First-principles data

Within r²SCAN, intermetallic La$_{11}$Ni$_4$Ag$_9$ (space group Cmmm, #65) is found to have a density of states at the Fermi level of 0.85 per eV per atom.
Within r²SCAN, intermetallic MoRh$_4$Ir (space group Cmmm, #65) is found to have a density of states at the Fermi level of 0.77 per eV per atom.
Hf2Ti3Ga4 (space group P21/c) was studied in r²SCAN, where its density of states at the Fermi level equals 0.56 per eV per atom.
Within r²SCAN, intermetallic La$_2$Al$_3$Sn$_3$ (space group Pmmm, #47) is found to have a density of states at the Fermi level of 0.56 per eV per atom.
Within r²SCAN, CaPd2PtB (space group P4mm) is found to have a density of states at the Fermi level of 0.27 per eV per atom.
Zr$_5$Si$_3$Bi (space group P6$_3$/mcm, #193) was studied in r²SCAN, where its density of states at the Fermi level equals 0.38 per eV per atom.
intermetallic YMg$_2$Pd$_4$Zn (space group R$\bar{3}$m, #166) was studied in r²SCAN, where its density of states at the Fermi level equals 0.42 per eV per atom.
Within r²SCAN, intermetallic Co$_2$PdPt$_9$ (space group P4/mmm, #123) is found to have a density of states at the Fermi level of 0.85 per eV per atom.
intermetallic Ba$_2$Pt$_2$In$_3$ (space group C2/m, #12) was studied in r²SCAN, where its density of states at the Fermi level equals 0.54 per eV per atom.
Within r²SCAN, TaMnFe2C (space group P4/mmm) is found to have a density of states at the Fermi level of 0.40 per eV per atom.
Within r²SCAN, potassium rhodium protactinium sulfide (KRhPaS$_3$) (space group Cmcm, #63) is found to have a density of states at the Fermi level of 0.16 per eV per atom.
intermetallic W$_6$MoCr (space group Cmmm, #65) was studied in r²SCAN, where its density of states at the Fermi level equals 0.41 per eV per atom.